Dy5SnSe4 [I4/m] by r²SCAN+rVV10 → ρ 8.42 g/cm^3, energy above the lowest-energy combination of other phases -1 meV atom⁻¹, electronic DOS g(EF) 0.36 per eV per atom
InSnSb [P3m1] by r²SCAN+rVV10 → ρ 6.81 g/cm^3, energy above the lowest-energy combination of other phases 109 meV atom⁻¹, cohesive energy per atom 2.97 eV/atom, electronic DOS g(EF) 0.35 per eV per atom
In2GaS4 [Fd-3m] by r2SCAN → ρ 4.57 g/cm^3, cohesive energy per atom 3.45 eV/atom, electronic DOS g(EF) 0.256 per eV per atom
ZrHg [P4/mmm] by r2SCAN → ρ 11.35 g/cm^3, energy above the lowest-energy combination of other phases -50 meV atom⁻¹, electronic DOS g(EF) 0.55 per eV per atom
Ag2CrO4 [Pnma] by r²SCAN+rVV10 → ρ 5.88 g/cm^3, energy above the lowest-energy combination of other phases 9 meV atom⁻¹, cohesive energy per atom 4.26 eV/atom; vs observed: density 5.63 g/cm³ (298 K)
YIr3 [R-3m] by r2SCAN → ρ 15.75 g/cm^3, energy above the lowest-energy combination of other phases 11 meV atom⁻¹, cohesive energy per atom 7.00 eV/atom, electronic DOS g(EF) 0.91 per eV per atom
Mo3Si4 [I4/mmm] by r2SCAN → ρ 6.94 g/cm^3, energy above the lowest-energy combination of other phases 34 meV atom⁻¹, cohesive energy per atom 5.49 eV/atom, electronic DOS g(EF) 0.24 per eV per atom
TlZr3N2 [P63/mmc] by r2SCAN → ρ 8.90 g/cm^3, energy above the lowest-energy combination of other phases 31 meV atom⁻¹, cohesive energy per atom 6.15 eV/atom, electronic DOS g(EF) 0.49 per eV per atom
InWO4 [P-1] by r2SCAN → ρ 8.41 g/cm^3, energy above the lowest-energy combination of other phases 45 meV atom⁻¹, cohesive energy per atom 5.66 eV/atom
Sc8OsPt2 [C2/m] by r2SCAN → ρ 6.92 g/cm^3, energy above the lowest-energy combination of other phases -5 meV atom⁻¹, cohesive energy per atom 5.41 eV/atom, electronic DOS g(EF) 1.09 per eV per atom
TiTa [P21/m] by r2SCAN → ρ 10.78 g/cm^3, energy above the lowest-energy combination of other phases 57 meV atom⁻¹, cohesive energy per atom 6.27 eV/atom, electronic DOS g(EF) 1.10 per eV per atom
Tl5Hg2Te5 [C2/m] by r²SCAN+rVV10 → ρ 8.45 g/cm^3, energy above the lowest-energy combination of other phases 39 meV atom⁻¹, cohesive energy per atom 2.39 eV/atom, electronic DOS g(EF) 0.23 per eV per atom